Calculated properties

compound & space group & case & functional & remark & surface energy σ [J/m^2] & measured \\
\hline
NiAl3 & C2/m & (010) surface, 5.6 Å film & GGA-PBEsol & - & 1.39 & - \\
RuCoAl2 & P2_1 & (100) facet, film thickness 9.3 Å & PET-OMat-S (machine-learned potential) & - & 2.47 & - \\
VSi & Amm2 & (010) facet, film thickness 6.0 Å & CHGNet 0.3.0 (machine-learned potential) & doubtful & 1.67 & - \\
Ag3Al & Pmmn & (100) facet, film thickness 4.6 Å & PET-OMat-S (machine-learned potential) & - & 0.74 & - \\
InAl5 & C2/m & (010) surface, 13.6 Å film & MACE-MPA-0 (machine-learned potential) & - & 0.87 & - \\
rhombohedral antimony & R-3m & (0001) facet, film thickness 18.4 Å & DFT-LDA & - & 0.33 & - \\
wurtzite AlN & P63mc & (11-20) surface, 7.8 Å film & vdW-DF-cx & doubtful: it includes the strain energy of another functional's geometry & 2.77 & - \\
TiGeSi & Fdd2 & (110) surface, 4.2 Å film & r²SCAN & - & 1.32 & - \\
PtNiGeSi & Pmc21 & (010) surface, 17.7 Å film & GGA-PBE & doubtful: it includes the strain energy of another functional's geometry & 1.71 & - \\
zinc-blende GaP & F-43m & (110) surface, 9.7 Å film & DFT-LDA & - & 1.01 & surface energy 1.9 J/m² (zinc-blende, (110) face) \\
FeB-type HfSi & Pnma & (100) surface, 10.2 Å film & SevenNet-l3i5 (machine-learned potential) & - & 2.24 & - \\
α-quartz silica & P3_121 & (0001) facet, film thickness 5.5 Å & PBEsol+D3(BJ) & doubtful: it includes the strain energy of another functional's geometry & 2.43 & SiO2 (quartz, P3121): mean surface energy 0.78 J/m² (powder) \\
NiAs-type IrSn & - & (10-10) facet, film thickness 6.9 Å & GGA-PBEsol & - & 1.34 & - \\
In2GaSb2Bi & Imm2 & (010) facet, film thickness 6.9 Å & PET-MAD-S 1.6 (machine-learned potential) & - & 0.47 & - \\
ZrPtGe2 & Pmn2_1 & (100) facet, film thickness 6.1 Å & DFT-LDA & doubtful: it includes the strain energy of another functional's geometry & 1.55 & - \\
TaNb3N4 & P-6m2 & (11-20) facet, film thickness 5.9 Å & r²SCAN & doubtful: it includes the strain energy of another functional's geometry & 2.74 & - \\
rock-salt RbBr & Fm-3m & (110) surface, 14.5 Å film & GGA-PBEsol & - & 0.21 & - \\
silver sulfide (Ag2S) & P4_32_12 & (100) facet, film thickness 8.9 Å & PET-MAD-S 1.6 (machine-learned potential) & - & 0.33 & - \\
BaAg2TiSe4 & I222 & (010) facet, film thickness 3.7 Å & MACE-MPA-0 (machine-learned potential) & - & 0.21 & - \\
Ga2Al3PSb4 & R3m & (11-20) facet, film thickness 8.5 Å & PET-OMat-S (machine-learned potential) & - & 0.47 & - \\
BaCaF4 & R-3m & (11-20) facet, film thickness 4.1 Å & PET-OMat-S (machine-learned potential) & - & 0.30 & - \\
IrCuAl4 & I422 & (100) facet, film thickness 12.2 Å & MACE-MPA-0 (machine-learned potential) & - & 1.55 & - \\
L10 FePt & P4/mmm & (101) surface, 4.4 Å film & GGA-PBE & doubtful: it includes the strain energy of another functional's geometry & 1.87 & - \\
TaNb2N3 & R32 & (10-10) surface, 8.9 Å film & PET-MAD-S 1.6 (machine-learned potential) & - & 3.38 & - \\
Ni2GeSi & Pmc2_1 & (010) facet, film thickness 5.7 Å & GGA-PBE & - & 1.86 & - \\
Sc2S2Se & I-4m2 & (100) facet, film thickness 7.6 Å & PET-OMAD-S (machine-learned potential) & - & 0.48 & - \\
AlBN2 & P3m1 & (11-20) facet, film thickness 10.0 Å & r²SCAN & doubtful: it includes the strain energy of another functional's geometry & 1.06 & - \\
CdHgSSe & R3m & (11-20) facet, film thickness 6.4 Å & PET-OMat-S+D3(BJ) (machine-learned potential) & - & 0.43 & - \\
wurtzite zinc sulfide & - & (11-20) facet, film thickness 3.8 Å & PET-OMAD-S+D3(BJ) (machine-learned potential) & - & 0.66 & - \\
MgCoO2 & Pmn2_1 & (100) facet, film thickness 4.9 Å & r²SCAN & not the ground state; doubtful: it includes the strain energy of another functional's geometry & 1.28 & - \\
NiO & Fm-3m & (110) surface, 4.3 Å film & PET-OMAD-S (machine-learned potential) & - & 0.95 & - \\
CrB-type calcium monosilicide & Cmcm & (001) facet, film thickness 7.7 Å & GGA-PBE & doubtful: it includes the strain energy of another functional's geometry & 0.80 & - \\